Computed values

- tetragonal ZnGa2SiN4 in I-42m, tetragonal, neutral vacant N site, N-rich chemical potentials: DFT-r2SCAN ΔEf 4.70 eV
- monoclinic Mg7Pd2Ga2 in C2/m, monoclinic, (001) face: DFT-r2SCAN (remark: on (001), next to Ga and Mg) r2SCAN activation energy for H2 dissociation from the gas phase 0.588 eV, transition-state energy ETS for dissociative adsorption of H2 (r²SCAN) 0.59 eV
- tetragonal LaPt2Si2 in P4/nmm, tetragonal, (201) face: r²SCAN+rVV10 workfunction 3.44 eV
- trigonal La3CrSi6O18 in P312, trigonal: DFT-r2SCAN volumetric mass density 4.00 g/cc, energy above the lowest-energy combination of other phases 94 meV per atom, atomisation energy per atom 6.52 eV per atom
- rhombohedral KIrS2 in R-3m, rhombohedral: r²SCANh computed energy gap 2.19 eV
- tetragonal CaMg6Ga2 in P4/mmm, tetragonal: DFT-r2SCAN atomic volume 22.7 Å³ per atom
- orthorhombic Y2Zn5Al3 in Ibam, orthorhombic: DFT-r2SCAN elongation of the equilibrium morphology 1.01, flatness of the equilibrium crystal shape 1.05, average surface energy of the equilibrium crystal shape 1.291 J/m2, formation energy E_f of 5 nm NPs -0.231 eV per atom, equilibrium morphology sphericity 0.95
- tetragonal Sc2In3 in P4/m, tetragonal: DFT-r2SCAN volumetric mass density 6.39 g/cc, energy above the lowest-energy combination of other phases 19 meV per atom, atomisation energy per atom 3.53 eV per atom, electronic DOS g(EF) 0.66 per eV per atom
- rhombohedral K2Sn2O3: the study of doping limits (r²SCAN+rVV10, against HSE06's band edges) n-type doping limit below the CBM -0.04 eV, lowest Fermi level attainable by p-type doping, referenced to the VBM -0.74 eV, doping limit (lesser of n-type and p-type) -0.74 eV
- monoclinic CoMoC2O4N2H8 in P21/c, monoclinic: r²SCAN+rVV10 sliding energy barrier 7.67 meV/Å^2, sliding energy barrier (higher value if there are two interlayer gaps) 7.67 meV/Å^2
- monoclinic BaGe7N10 in Pc, monoclinic, (010) face, atoms: as cut: r²SCAN+rVV10 semi-local DFT ionization potential (IP) 5.06 eV, electron affinity (semilocal DFT) 2.16 eV
- tetragonal BaCu4S4 in I4/m, tetragonal: DFT-r2SCAN atomic volume 18.8 Å³ per atom
- triclinic Bi4MnFe3O12 in P1, triclinic, (11-1) face: DFT-r2SCAN specific surface energy 0.66 J/m2
- α-LaB3O6: HSE06, of the electrons alone, at long wavelengths Δn 0.098, optical refractive index 1.739 [expt.: refractive index 1.769 (monoclinic, single crystal, at 589 nm, middle principal value)]
- orthorhombic CaInI3 in Cmcm, orthorhombic, (010) face: the study of adsorption in HSE06 (starting from r²SCAN+rVV10's structures) HSE06 ΔE_ads(H) 1.37 eV
- hexagonal Sc3RhAl3Ge2 in P-62m, hexagonal, (21-30) face: r²SCAN+rVV10 specific surface energy 1.67 J/m2
- Ag2GeTeS2 in Imm2: r²SCAN+rVV10 compression modulus 56 GPa
- tetragonal Co2Al3 in I4/mmm, tetragonal: r²SCAN+rVV10 volumetric mass density 5.45 g/cc, energy above the lowest-energy combination of other phases 19 meV per atom, atomisation energy per atom 4.70 eV per atom, electronic DOS g(EF) 0.24 per eV per atom
- ScNi3Ge2 in C2/m: DFT-r2SCAN formation enthalpy -0.57 eV per atom
- dolomite CaMg(CO3)2 in R-3, rhombohedral: r²SCAN+U, scaled to measurement Eem(Mn²⁺) from r²SCAN+U 1.82 eV
- rhombohedral AlGeSe in R-3m, rhombohedral: DFT-HSE06 computed energy gap 1.36 eV
- cubic CaIn3 in Pm-3m, cubic: r²SCAN+rVV10 atomic volume 25.1 Å³ per atom
- cubic Ti4WIr3 in Im-3m, cubic, (110) face, slab: large: DFT-r2SCAN r2SCAN-calculated fluorine adsorption energy ΔE_F -2.463 eV
- orthorhombic SrLuCuS3 in Cmcm, orthorhombic, (130) face: DFT-r2SCAN specific surface energy 0.58 J/m2